{"formula": "Th6Ni5Bi8", "sg": "I-4, tetragonal", "xc": "DFT (r2SCAN)", "density [g cm⁻³]": 11.91, "decomposition energy (negative if stable) [meV per atom]": -2, "cohesive energy per atom [eV atom⁻¹]": 4.80}